DFT results

polar orthorhombic (Pca21) HfO2, film orientation (011), biaxial strain +1%, switching mode uniform, path via tetragonal by HSE06 on r2SCAN+rVV10 geometries (remark: not checked against measurements; the tetragonal structure is no minimum here, so the path may pass by others) -> ferroelectric switching energy barrier 84.5 meV per formula unit
La- and F-doped o-Hf0.5Zr0.5O2 (Pca2₁), La on 6.25% of cation sites and F on 3.12% of anion sites, zero stress, single Hf15Zr15La2O62F2 SQS, homogeneous polarization switching via the tetragonal phase by GGA-PBEsol (remark: not checked against measurements) -> ferroelectric switching energy barrier 47.5 meV per formula unit, energy of the switched state referenced to the as-built state, dopants staying on the same sites 12.6 meV per formula unit, ferroelectric polarization P_s along c, half of the total reversal 2P_s 48.6 μC/cm²
Pca2_1 HfO2:(Gd,Ti) with 12.5% Gd and 6.25% Ti on the cation sublattice and 3.12% charge-compensating V_O on the O sublattice, cell relaxed to zero stress, single Hf26Gd4Ti2O62 SQS, lowest-energy polarization inversion path found with no imposed uniformity, 32 f.u. by r²SCAN (remark: not checked against measurements; the polar phase is strongly distorted) -> ferroelectric switching energy barrier 51.2 meV per formula unit
polar orthorhombic (Pca21) Hf0.5Zr0.5O2, (001) film at -1% biaxial strain, one quasi-random Hf16Zr16O64 cell, uniform polarization reversal through the tetragonal structure by GGA-PBEsol (remark: not checked against measurements) -> ferroelectric switching energy barrier 61.3 meV per formula unit, ferroelectric polarization P_s along c, half of the total reversal 2P_s 57.6 μC/cm²
wurtzite AlN doped with 4.17% Yb on the cation sites, cell relaxed to zero stress, single Al46Yb2N48 SQS, lowest-energy polarization inversion path found with no imposed uniformity, 48 f.u. by LDA (remark: not checked against measurements) -> ferroelectric switching energy barrier 86.9 meV per formula unit
polar o-ZrO2 with 6.25% of the cations replaced by Ce, ε = -1% (biaxial), (001) film, Zr30Ce2O64 SQS supercell, uniform P reversal along the tetragonal-mediated path by r2SCAN+rVV10 (remark: not checked against measurements) -> ferroelectric switching energy barrier 34.5 meV per formula unit, energy of the switched state referenced to the as-built state, dopants staying on the same sites 2.7 meV per formula unit, ferroelectric polarization P_s along c, half of the total reversal 2P_s 54.1 μC/cm²
polar Pca2₁ HfO2 containing Ca on 3.12% of cation sites together with compensating O-site vacancies on 1.56% of O sites, (001) layer under equibiaxial strain of 0%, one Hf31CaO63 special quasi-random cell, domain-wall-free switching with interchange of spacer and polar sublayers by r2SCAN+rVV10 (remark: not checked against measurements; the band's highest image may be no saddle) -> ferroelectric switching energy barrier 71.9 meV per formula unit
Pca2_1 Hf0.5Zr0.5O2:(Al,Ga) with 3.12% Al and 3.12% Ga on the cation sublattice and 1.56% charge-compensating V_O on the O sublattice, σ = 0, Hf15Zr15AlGaO63 SQS (one configuration), homogeneous P reversal through Pbcm, O anions traversing the metal planes by GGA-PBEsol (remark: not checked against measurements) -> ferroelectric switching energy barrier 137.5 meV per formula unit, energy of the switched state referenced to the as-built state, dopants staying on the same sites 6.6 meV per formula unit, ferroelectric polarization P_s along c, half of the total reversal 2P_s 70.8 μC/cm²
Hf0.5Zr0.5O2 (polar orthorhombic, No. 29) doped with La and Ta on 3.12% and 3.12% of the cation sites respectively, cell relaxed to zero stress, single Hf15Zr15LaTaO64 SQS, lowest-energy polarization inversion path found with no imposed uniformity, 32 f.u. by HSE06 on r2SCAN+rVV10 geometries (remark: not checked against measurements) -> ferroelectric switching energy barrier 48.8 meV per formula unit
wurtzite-structure GaN containing 4.17 at.% zinc and 2.08 at.% tantalum relative to total cations, cell relaxed to zero stress, single Ga45Zn2TaN48 SQS, lowest-energy polarization inversion path found with no imposed uniformity, 48 f.u. by r2SCAN+rVV10 (remark: not checked against measurements) -> ferroelectric switching energy barrier 116.5 meV per formula unit
polar orthorhombic (Pca21) ZrO2, (111)-oriented film under -1% epitaxial (biaxial) strain, coherent switching in which polar and spacer layers interchange by HSE06 on r2SCAN+rVV10 geometries (remark: not checked against measurements) -> ferroelectric switching energy barrier 38.3 meV per formula unit
wurtzite Al0.75Sc0.25N doped with 8.33% B on the cation sites, film orientation (0001), biaxial strain -3%, one Al32Sc12B4N48 SQS, switching path: uniform, via layered hexagonal by GGA-PBEsol (remark: not checked against measurements) -> ferroelectric switching energy barrier 313.7 meV per formula unit, energy of the switched state referenced to the as-built state, dopants staying on the same sites -14.9 meV per formula unit
wurtzite-structure AlN containing 4.17 at.% zinc and 2.08 at.% vanadium relative to total cations, cell relaxed to zero stress, single Al45Zn2VN48 SQS, all units switched together via the layered hexagonal phase by r²SCAN (remark: not checked against measurements) -> ferroelectric switching energy barrier 222.8 meV per formula unit, energy of the switched state referenced to the as-built state, dopants staying on the same sites 1.3 meV per formula unit, ferroelectric polarization P_s along c, half of the total reversal 2P_s 134.1 μC/cm²
Pca2_1 Hf0.5Zr0.5O2:(Y,Ga) with 3.12% Y and 3.12% Ga on the cation sublattice and 1.56% charge-compensating V_O on the O sublattice, σ = 0, Hf15Zr15YGaO63 SQS (one configuration), homogeneous P reversal through Pbcm, O anions traversing the metal planes by HSE06 on r2SCAN+rVV10 geometries (remark: not checked against measurements) -> ferroelectric switching energy barrier 165.7 meV per formula unit
wurtzite Al0.67Sc0.33N doped with 16.7% Ga on the cation sites, film orientation (0001), biaxial strain -1%, one Al24Sc16Ga8N48 SQS, switching path: uniform, via layered hexagonal by LDA (remark: not checked against measurements) -> ferroelectric switching energy barrier 295.3 meV per formula unit, energy of the switched state referenced to the as-built state, dopants staying on the same sites 1.7 meV per formula unit
Nb- and N-doped o-Hf0.5Zr0.5O2 (Pca2₁), Nb on 12.5% of cation sites and N on 6.25% of anion sites, cell relaxed to zero stress, single Hf14Zr14Nb4O60N4 SQS, lowest-energy polarization inversion path found with no imposed uniformity, 32 f.u. by LDA (remark: not checked against measurements) -> ferroelectric switching energy barrier 49.4 meV per formula unit